First-principles data

Formula	Symmetry	Functional	Remark	Result	measured
Au10SrBa	P6/mmm, hexagonal	DFT (PBEsol)	doubtful: the k-mesh, or the interpolation on it, may be too coarse	theoretical density 14.45 g/cm3; average nearest-neighbor distance 2.880 angstrom; cell parameter a 5.634 angstrom; length of lattice vector c 9.173 angstrom; average distance from Ba to its 18 nearest neighbors 3.511 angstrom; average distance from Sr to its 18 nearest neighbors 3.501 angstrom	-
LiSbSe2	I41/amd	DFT (PBEsol)	-	theoretical density 5.317 g/cm3; average nearest-neighbor distance 2.798 angstrom; cell parameter a 5.597 angstrom; length of lattice vector c 11.43 angstrom; average distance from Se to its 6 nearest neighbors 2.818 angstrom	-
Ti3WSe5Te2S	P3m1, trigonal	rVV10	-	theoretical density 6.011 g/cm3; average nearest-neighbor distance 2.626 angstrom; cell parameter a 3.490 angstrom; length of lattice vector c 26.44 angstrom; average distance from Te to its 3 nearest neighbors 2.781 angstrom; average distance from S to its 3 nearest neighbors 2.499 angstrom	-
Al5GaAsP5	Pmm2, orthorhombic	DFT (PBE)	-	theoretical density 2.824 g/cm3; average nearest-neighbor distance 2.390 angstrom; cell parameter a 3.920 angstrom; cell length b 11.77 angstrom; length of lattice vector c 5.536 angstrom; average distance from As to its 4 nearest neighbors 2.457 angstrom	-
NbHfTa3C5	Cm, monoclinic	DFT (PBEsol)	-	theoretical density 12.48 g/cm3; average nearest-neighbor distance 2.213 angstrom; cell parameter a 12.72 angstrom; cell length b 3.060 angstrom; length of lattice vector c 5.985 angstrom; lattice parameter β (conventional cell) 92.88 degrees	-
SiGe7	P-43m	DFT (PBE)	-	theoretical density 4.757 g/cm3; average nearest-neighbor distance 2.461 angstrom; cell parameter a 5.721 angstrom; average distance from Si to its 4 nearest neighbors 2.445 angstrom; average distance from Ge to its 4 nearest neighbors 2.482 angstrom	-
InAlGa3AsSb4	Cm, monoclinic	r2SCAN meta-GGA	-	theoretical density 5.276 g/cm3; average nearest-neighbor distance 2.603 angstrom; cell parameter a 14.35 angstrom; cell length b 4.331 angstrom; length of lattice vector c 10.63 angstrom; lattice parameter β (conventional cell) 119.5 degrees	-
L12 Pd3Cu	-	DFT (PBE)	-	theoretical density 10.93 g/cm3; average nearest-neighbor distance 2.740 angstrom; cell parameter a 3.875 angstrom; average distance from Pd to its 12 nearest neighbors 2.740 angstrom; average distance from Cu to its 12 nearest neighbors 2.740 angstrom	-
CuNi5	Cm, monoclinic	DFT (PBE)	-	theoretical density 8.919 g/cm3; average nearest-neighbor distance 2.482 angstrom; cell parameter a 9.270 angstrom; cell length b 2.494 angstrom; length of lattice vector c 5.972 angstrom; lattice parameter β (conventional cell) 105.7 degrees	-
Sn3Si2CGe4	Imm2, orthorhombic	DFT (PBEsol)	-	theoretical density 5.324 g/cm3; average nearest-neighbor distance 2.287 angstrom; cell parameter a 3.992 angstrom; cell length b 19.91 angstrom; length of lattice vector c 5.610 angstrom; ⟨d_NN⟩ for Si 1.893 angstrom	-
KNaAg2Se2	Cm	DFT (PBE)	-	theoretical density 4.369 g/cm3; average nearest-neighbor distance 2.761 angstrom; cell parameter a 17.68 angstrom; cell length b 4.587 angstrom; length of lattice vector c 9.766 angstrom; lattice parameter β (conventional cell) 123.2 degrees	-
Hg4SeS3	P-43m, cubic	DFT (PBEsol)	-	theoretical density 7.694 g/cm3; average nearest-neighbor distance 2.568 angstrom; cell parameter a 5.953 angstrom; average distance from S to its 4 nearest neighbors 2.557 angstrom; average distance from Se to its 4 nearest neighbors 2.641 angstrom	-
WTeMo2O12	Imm2, orthorhombic	DFT-LDA	-	theoretical density 5.367 g/cm3; average nearest-neighbor distance 1.852 angstrom; cell parameter a 7.519 angstrom; cell length b 7.523 angstrom; length of lattice vector c 7.607 angstrom; average distance from W to its 5 nearest neighbors 1.864 angstrom	-
Ga2In2As3P	Fmm2, orthorhombic	DFT (PBEsol)	-	theoretical density 5.266 g/cm3; average nearest-neighbor distance 2.459 angstrom; cell parameter a 8.195 angstrom; cell length b 8.222 angstrom; length of lattice vector c 11.70 angstrom; average distance from As to its 4 nearest neighbors 2.541 angstrom	-
Ti2Nb2CN3	I4/mmm	DFT (PBEsol)	-	theoretical density 6.900 g/cm3; average nearest-neighbor distance 2.141 angstrom; cell parameter a 4.328 angstrom; length of lattice vector c 8.621 angstrom; average distance from N to its 6 nearest neighbors 2.166 angstrom; average distance from C to its 6 nearest neighbors 2.147 angstrom	-
La4ScAlLu2O12	Cm	DFT (PBE)	-	theoretical density 6.765 g/cm3; average nearest-neighbor distance 2.126 angstrom; cell parameter a 12.46 angstrom; cell length b 7.395 angstrom; length of lattice vector c 8.491 angstrom; lattice parameter β (conventional cell) 132.8 degrees	-
Zn4Sn2SiGeO12	R3	DFT (PBE)	-	theoretical density 6.268 g/cm3; average nearest-neighbor distance 1.924 angstrom; cell parameter a 5.168 angstrom; length of lattice vector c 27.21 angstrom; average distance from Ge to its 6 nearest neighbors 1.932 angstrom; average distance from Si to its 6 nearest neighbors 1.839 angstrom	-
Mo3WTe4SSe3	Pm, monoclinic	r2SCAN+rVV10	-	theoretical density 7.414 g/cm3; average nearest-neighbor distance 2.563 angstrom; cell parameter a 5.870 angstrom; cell length b 3.403 angstrom; length of lattice vector c 14.03 angstrom; lattice parameter β (conventional cell) 90.42 degrees	-
KCsCl2	P4/mmm, tetragonal	DFT-LDA	-	theoretical density 3.571 g/cm3; average nearest-neighbor distance 3.323 angstrom; average distance from Cs to its 8 nearest neighbors 3.323 angstrom; average distance from K to its 8 nearest neighbors 3.323 angstrom	-
NbAs	Cc	DFT (PBE)	-	theoretical density 7.866 g/cm3; average nearest-neighbor distance 2.631 angstrom; average distance from As to its 6 nearest neighbors 2.635 angstrom	NbAs (tetragonal, I41md): density 7.93 g/cm³
KCs3	Fm-3m, cubic	r2SCAN meta-GGA	-	theoretical density 1.686 g/cm3; average nearest-neighbor distance 5.193 angstrom; cell parameter a 11.99 angstrom; average distance from Cs to its 8 nearest neighbors 5.193 angstrom; average distance from K to its 8 nearest neighbors 5.193 angstrom	-
Te5Se3	I4/mmm, tetragonal	DFT (PBEsol)	-	theoretical density 6.582 g/cm3; average nearest-neighbor distance 2.961 angstrom; cell parameter a 8.453 angstrom; length of lattice vector c 6.178 angstrom; average distance from Te to its 6 nearest neighbors 3.030 angstrom; average distance from Se to its 6 nearest neighbors 3.010 angstrom	-
RuCu	P4/mmm, tetragonal	DFT (PBEsol)	-	theoretical density 10.86 g/cm3; average nearest-neighbor distance 2.530 angstrom; average distance from Cu to its 12 nearest neighbors 2.615 angstrom; average distance from Ru to its 12 nearest neighbors 2.615 angstrom	-
TiZrCa2O6	Fm-3m, cubic	r2SCAN meta-GGA	-	theoretical density 4.137 g/cm3; average nearest-neighbor distance 2.122 angstrom; cell parameter a 7.969 angstrom; average distance from Ca to its 12 nearest neighbors 2.818 angstrom	-